Computed values

Within r2SCAN on r2SCAN+rVV10 geometries, a surface O atom (bonded to H and Zn, and to Si of the adsorbate; 0.6 Å above the adsorbate-free surface's top heavy atom) beside intact adsorbed trisilylamine on hydroxylated wurtzite ZnO(0001) with a bridging OH density of 5.6 × 10¹⁴ cm⁻² (adsorbate coverage of 0.92 per nm²) (remark: the slab has an unscreened polarization field; at best metastable, as a reacted form is lower; a bond of the surface opens) is found to have a Bader charge of O (ground state) of -1.42 e and a Bader charge of O (with the core hole, counting its charge) of -0.97 e.
AlH* dissociation to Al* and H* on Al-terminated NiAl(100) was studied in optB88-vdW//rev-vdW-DF2 (remark: this method puts whole depositions too far uphill), where its reaction energy (each species adsorbed separately) equals -0.27 eV.
Within HSE06 on r2SCAN+rVV10 geometries, ZnO in the NaCl (B1) structure containing 4.17% manganese on the metal sites (zero pressure, one Zn46Mn2O48 SQS) (remark: this method missed its lab check) is found to have a calculated band gap (counting any defect levels) of 1.63 eV.
Within PBE0-D3(BJ)//ωB97X-D3(BJ), W(CH3)6 + Si2H6 → W(SiH3)(CH3)5 + SiH3CH3 (silylation, gas phase) (remark: not checked against measurements; part of the path wasn't followed, so the barrier may be higher) is found to have a transition-state enthalpy at 298 K (relative to the separated reactants, singlet path) of 117.1 kJ/mol.
Within LAK on r2SCAN geometries, an H atom (neighbours Ga at 1.62 Å (which has 3 O), Zn at 1.81 Å (3 O); nearest O at 2.68 and 2.83 Å) at an O vacancy holding one H (charge 0; as H on metal; the missing O was bonded to 2 Ga and 1 Zn; nearest metals Zn at 1.8 Å, Ga at 2.0 Å, Ga at 2.8 Å, Ga at 3.7 Å and Ga at 4.0 Å) in a-InGaZnO4 (low density, 5.24 g/cc) (remark: a learned potential made the glass; this form is never the stable one in HSE06) is found to have a net s spin on the atom (in its PAW sphere) of 0.002 electrons.
Within r2SCAN on r2SCAN+rVV10 geometries, the reaction Si-O + HBr → Si-Br + H-O of one molecule with one Si-O bond in amorphous carbon-doped silicon oxide (SiCOH) with a methyl/Si molar ratio of one third (represented by Si30C10O55H30) (averaged over 3 representative bonds) (remark: barely checked against measurements; the glass is a bond-switching model; probably about 0.2 eV too low, to judge by coupled cluster on molecules; at some sites the attacked bond doesn't fully break; at some sites a higher saddle may lie on the way) is found to have a transition-state energy (relative to the free gas and the empty glass) of 1.81 eV and an activation barrier (from the molecule's lowest state beside the bond) of 1.69 eV.
Within HSE06 on r2SCAN geometries, an O atom (bonded to 1 In, 1 Ga and 2 Zn; 3.05 Å from the defect) at an O vacancy holding one H (charge -1; as H on metal; the missing O was bonded to 1 In, 1 Ga and 2 Zn; nearest metals In at 2.0 Å, Zn at 2.0 Å, Zn at 2.1 Å, Ga at 2.2 Å and Zn at 3.4 Å) in amorphous InGaZnO_x (In/Ga/Zn molar ratio 1/1/2) (remark: such values missed their lab check; a learned potential made the glass; metals trap two of the electrons, and in HSE06 such forms are almost never as stable as charge +1) is found to have a quadrupole coupling C_Q of ¹⁷O of -1.43 MHz.
A C atom (bonded to 3 H and N; one of 9 alike) of intact adsorbed Ta(NMe2)5 on Mo(110) (clean surface) (adsorbate coverage of 0.89 per nm²) was studied in r2SCAN ΔSCF on r2SCAN+rVV10 geometries (remark: not checked against measurements; partly dissociated, with a bond stretched by over 18%; at best metastable, as a reacted form is lower), where its core-level C 1s binding-energy shift (relative to C bonded to 3 H and N in gaseous Ta(NMe2)5, after adding the adsorbate-free surface's work function) equals -0.54 eV.
Within r2SCAN+rVV10 on rescaled PBEsol geometries, a foreign Mo atom on the (111) crystal face of Ir [Fm-3m] (substitutional Mo in the Ir edge row of a close-packed step (type B, triangular microfacet), Mo–Mo spacing 8.1 Å along the step, unreconstructed vicinal (332) with 12.5 Å terraces) is found to have a magnetic moment of Mo of 0.0 μB.
Within RPBE on r2SCAN geometries, a zinc-for-zirconium substitution (ZnZr) in Si2 Zr1 [Cmcm] (element-rich limits at μi = μi(pure element) or where a vacancy formation energy reaches zero, other compounds neglected) (remark: not checked against measurements) is found to have a solution energy (Zr-rich, Zn from bulk Zn) of 3.72 eV and a solution energy (Si-rich, Zn from bulk Zn) of 2.06 eV.
A Zn atom (bonded to 3 O; to 4 O without the defect; 2.49 Å from the defect) at interstitial H (charge -1; as a hydroxyl; nearest metals Zn at 2.3 Å, Zn at 2.5 Å, Zn at 2.6 Å, Zn at 2.6 Å and Ga at 2.8 Å) in a-GaZnO (Ga:Zn = 1:1) was studied in r²SCAN (remark: not checked against measurements; a learned potential made the glass; metals trap two of the electrons; without the cell's charged background, about 0.2 eV higher per unit of positive charge; with the core hole its sign may differ), where its initial-state Zn 1s binding-energy shift (relative to its element's mean in the defect-free film) equals 0.71 eV and its initial-state Zn 1s binding-energy shift (relative to the same atom without the defect) equals 0.49 eV.
A ruthenium-for-silicon substitution (RuSi) in 4H-SiC [P63mc] (4H polytype, charge -1, spin 1/2, on the hexagonal site of Si, about Cs symmetry, nucleus: Ru with 4 C at 2.00 to 2.07 Å, part of the defect and with the most spin) was studied in PBEsol on HSE06 geometries (remark: transition-metal guests' couplings missed their lab check; the orbital term is left out, and may be large), where its isotropic ¹⁰¹Ru hyperfine coupling a equals 7.38 MHz and its axial ¹⁰¹Ru hyperfine coupling b (A∥ = a + 2b) equals -24.6 MHz.